Computed values

compound; case; method; remark; parent bulk phase energy with the monoclinic (P21/c) bulk set to zero [meV per cation]
a free-standing (001) film of 6 cation layers cut from polar orthorhombic (Pca21) Hf0.5Zr0.5O2; polar axis c, Hf and Zr in alternate planes, with 2 HCl taken up on each face per 26 Å² cell, faces named by its polarization as cut; r2SCAN+rVV10; not checked against measurements; 39.3